First-principles data

orthorhombic GaAl2Sb2As (space group Imm2), (100)-oriented surface, 10.7 Å thick film
functional: PET-MAD-S 1.6 (machine-learned potential)
surface energy: 0.6 J m-2

Fe5PtNi4 (space group Pmmm), (110) surface, 6.3 Å film
functional: r2SCAN meta-GGA
remark: doubtful: it includes the strain energy of another functional's geometry
surface energy: 2.2 J m-2

monoclinic Ni3Al4 (space group C2/m), (001)-oriented surface, 9.1 Å thick film
functional: DFT (PBEsol)
surface energy: 1.6 J m-2

rhombohedral ordered Mg0.5Zn0.5Te (space group R3m), (11-20)-oriented surface, 8.8 Å thick film
functional: SevenNet-0 (machine-learned potential)
surface energy: 0.3 J m-2

rock-salt zirconium monocarbide, (110)-oriented surface, 8.3 Å thick film
functional: DFT (PBE)
remark: doubtful: it includes the strain energy of another functional's geometry
surface energy: 3.3 J m-2
observed: ZrC (Fm-3m): mean surface energy 0.9 J/m²

rhombohedral ordered In0.2Ga0.4Al0.4As (space group R3m), (11-20)-oriented surface, 4.1 Å thick film
functional: DFT (PBEsol)
surface energy: 0.6 J m-2

orthorhombic NiGe (space group Pnma), (010) surface, 6.9 Å film
functional: PET-OMat-S (machine-learned potential)
surface energy: 1.4 J m-2

trigonal AgInSn (space group P3m1), (11-20)-oriented surface, 5.2 Å thick film
functional: DFT (PBEsol)
surface energy: 0.6 J m-2

rutile SnO2 (space group P42/mnm), (100) surface, 12.1 Å film
functional: r2SCAN meta-GGA
surface energy: 1.5 J m-2

Cs2RbI3 (space group I4/mmm), (110) surface, 11.3 Å film
functional: PET-MAD-S 1.6 (machine-learned potential)
surface energy: 0.1 J m-2

MgO (magnesia), (001)-oriented surface, 12.6 Å thick film
functional: rigid-ion Morse (force field)
surface energy: 1.1 J m-2
observed: surface energy 1.2 J/m² ((001) face, extrapolated to 0 K)

rhombohedral ordered Sn0.8Ge0.2S0.6Te0.4 (space group R3m), (010)-oriented surface, 8.3 Å thick film
functional: r2SCAN meta-GGA
remark: doubtful: it includes the strain energy of another functional's geometry
surface energy: 0.1 J m-2

alpha-magnesium hydride (space group P4_2/mnm), (100)-oriented surface, 20.1 Å thick film
functional: r2SCAN+D3(BJ)-ATM
surface energy: 0.8 J m-2

marcasite-type FeSe2 (space group Pnnm), (100) surface, 21.2 Å film
functional: DFT-LDA
remark: doubtful: it includes the strain energy of another functional's geometry
surface energy: 1.9 J m-2

rhombohedral TlPb (space group R-3m), (11-20)-oriented surface, 5.1 Å thick film
functional: SevenNet-0 (machine-learned potential)
surface energy: 0.2 J m-2

FeSb2 (space group Pnnm), (001) surface, 6.2 Å film
functional: MACE-MPA-0 (machine-learned potential)
surface energy: 0.9 J m-2